Simulation summary

Crystal & Space group & Case & Theory & Remark & Result \\
\hline
InB$_{3}$Sb$_{4}$ & P-4m2, tetragonal & - & DFT-PBEsol & - & lowest ω$_{opt}$(Γ) (< 0 if imaginary) 21.68 1/cm \\
AgAlS2 & P3m1 & -1% biaxial strain in the (10-10) plane & DFT-r2SCAN & - & lowest ω$_{opt}$(Γ) (< 0 if imaginary) 38.88 1/cm \\
Sn$_{2}$BeMgP$_{2}$As$_{2}$ & P1, triclinic & - & DFT-PBEsol & - & lowest ω$_{opt}$(Γ) (< 0 if imaginary) 73.26 1/cm \\
Zn$_{3}$BeTe$_{4}$ & P3m1, trigonal & - & DFT-PBEsol & - & lowest ω$_{opt}$(Γ) (< 0 if imaginary) 35.45 1/cm \\
Cd3ZnSe4 & R3m & - & PET-OMat-S (machine-learned potential) & - & lowest ω$_{opt}$(Γ) (< 0 if imaginary) 30.06 1/cm \\
barium calcium platinum oxide BaCaPt2O6 & Amm2 & - & DFT-r2SCAN & - & lowest ω$_{opt}$(Γ) (< 0 if imaginary) 90.60 1/cm; ε$_{∞}$ (isotropic average) 7.078; orientationally averaged refractive index in the long-wavelength limit 2.660 \\
In$_{4}$HgAs$_{4}$S & R3m, rhombohedral & - & DFT-r2SCAN & - & lowest ω$_{opt}$(Γ) (< 0 if imaginary) 20.52 1/cm \\
orthorhombic tridymite (SiO2) & C2221 & -1% biaxial strain in the (001) plane & DFT-PBEsol & - & lowest ω$_{opt}$(Γ) (< 0 if imaginary) 40.72 1/cm \\
ZnPbSSe & P6$_{3}$mc, hexagonal & - & DFT (LDA) & - & lowest ω$_{opt}$(Γ) (< 0 if imaginary) 19.10 1/cm \\
Pb$_{2}$TlKCl$_{6}$ & R3, rhombohedral & - & DFT-r2SCAN & - & lowest ω$_{opt}$(Γ) (< 0 if imaginary) 38.80 1/cm; ε$_{∞}$ (isotropic average) 3.514; orientationally averaged refractive index in the long-wavelength limit 1.875; optical birefringence (extraordinary minus ordinary) -0.029 \\
SrRa$_{2}$Br$_{6}$ & P-62m, hexagonal & at the lattice parameters of Ba$_{2}$SrBr$_{6}$ & DFT-PBEsol & - & lowest ω$_{opt}$(Γ) (< 0 if imaginary) 47.41 1/cm; ε$_{∞}$ (isotropic average) 3.979; orientationally averaged refractive index in the long-wavelength limit 1.995; optical birefringence (extraordinary minus ordinary) -0.039 \\
NS & P2$_{1}$/c, monoclinic & external pressure of 6 GPa & rev-vdW-DF2 & doubtful: a label or description may not fit the structure that was computed & lowest ω$_{opt}$(Γ) (< 0 if imaginary) 136.8 1/cm \\
NiAs-type SnPt & - & - & DFT-PBEsol & - & lowest ω$_{opt}$(Γ) (< 0 if imaginary) 76.82 1/cm \\
Li$_{5}$PO & P4/mmm, tetragonal & - & DFT-r2SCAN & doubtful: two programs disagree under PBEsol & lowest ω$_{opt}$(Γ) (< 0 if imaginary) 110.3 1/cm \\
Cs2Na2HfSe3S & P1 & - & PET-OMAD-S (machine-learned potential) & - & lowest ω$_{opt}$(Γ) (< 0 if imaginary) 26.33 1/cm \\
ZrSn2S3Se3 & P3m1 & +1% biaxial strain in the (0001) plane & PET-OMat-S+D3(BJ) (machine-learned potential) & - & lowest ω$_{opt}$(Γ) (< 0 if imaginary) 20.25 1/cm \\
Ba$_{2}$TlNaBr$_{6}$ & R3, rhombohedral & - & DFT-PBEsol & - & lowest ω$_{opt}$(Γ) (< 0 if imaginary) 33.07 1/cm; ε$_{∞}$ (isotropic average) 3.247; orientationally averaged refractive index in the long-wavelength limit 1.802; optical birefringence (extraordinary minus ordinary) -0.024 \\
GaRu$_{2}$Cr & Fm-3m, cubic & - & PET-OMat-S (machine-learned potential) & - & lowest ω$_{opt}$(Γ) (< 0 if imaginary) 153.5 1/cm \\
RuBaAs & P4/nmm, tetragonal & biaxially strained by -2% in the (001) plane & DFT-PBEsol & - & lowest ω$_{opt}$(Γ) (< 0 if imaginary) 64.15 1/cm \\
Ga$_{2}$Te$_{5}$ & I4/m, tetragonal & uniaxially strained by +2.4% along [001], zero transverse strain & DFT-PBEsol & - & lowest ω$_{opt}$(Γ) (< 0 if imaginary) 58.12 1/cm \\
Ba$_{5}$Te$_{3}$SSe & Cm, monoclinic & shear strain of +5.4% between the [001] and [010] directions & DFT-r2SCAN & - & lowest ω$_{opt}$(Γ) (< 0 if imaginary) 43.72 1/cm \\
Sn$_{2}$InAg & P4/mmm, tetragonal & shear strain of +6.75% between the [100] and [001] directions & DFT-HSE06 & - & lowest ω$_{opt}$(Γ) (< 0 if imaginary) 24.55 1/cm \\
BaPtN & P42/mmc & - & DFT-PBEsol & - & lowest ω$_{opt}$(Γ) (< 0 if imaginary) 56.15 1/cm \\
WC-type NbN & P-6m2 & +3% shear strain between [11-20] and [1-100] & DFT-r2SCAN & - & lowest ω$_{opt}$(Γ) (< 0 if imaginary) 516.2 1/cm \\
CdSe & P4$_{2}$/mnm, tetragonal & shear strain of +2.4% between the [110] and [001] directions & DFT-r2SCAN & - & lowest ω$_{opt}$(Γ) (< 0 if imaginary) 11.40 1/cm \\
GaLi$_{2}$ & Cmcm, orthorhombic & -1% [010] uniaxial strain & DFT-PBEsol & - & lowest ω$_{opt}$(Γ) (< 0 if imaginary) 66.00 1/cm \\
InAl$_{2}$P$_{2}$Bi & Cm, monoclinic & - & PET-OMAD-S (machine-learned potential) & - & lowest ω$_{opt}$(Γ) (< 0 if imaginary) 52.42 1/cm; orientation-averaged phonon thermal conductivity at 300 K 9.887 W/(m K); directionally averaged lattice thermal conductivity at 300 K without isotope scattering 9.892 W/(m K) \\
AlB$_{3}$N$_{4}$ & P-4m2, tetragonal & external pressure of 6 GPa & DFT-PBEsol & - & lowest ω$_{opt}$(Γ) (< 0 if imaginary) 278.3 1/cm; orientation-averaged phonon thermal conductivity at 300 K 255.9 W/(m K); lattice contribution to the thermal conductivity normal to the c axis at 300 K 302.0 W/(m K); κ$_{L}$ along the c axis at 300 K 163.8 W/(m K); directionally averaged lattice thermal conductivity at 300 K without isotope scattering 284.6 W/(m K) \\
ZnPdCaGe & R3m, rhombohedral & - & PET-MAD-S 1.6 (machine-learned potential) & - & lowest ω$_{opt}$(Γ) (< 0 if imaginary) 87.23 1/cm \\
SrRuFeB2 & I-4m2 & - & DFT-HSE06 & - & lowest ω$_{opt}$(Γ) (< 0 if imaginary) 87.77 1/cm \\
Cu2InAlSe4 & I-42m & - & PET-OMat-S (machine-learned potential) & - & lowest ω$_{opt}$(Γ) (< 0 if imaginary) 54.04 1/cm \\
GaRbBr$_{6}$ & P1, triclinic & - & DFT-PBEsol & - & lowest ω$_{opt}$(Γ) (< 0 if imaginary) 17.56 1/cm; ε$_{∞}$ (isotropic average) 3.167; orientationally averaged refractive index in the long-wavelength limit 1.780 \\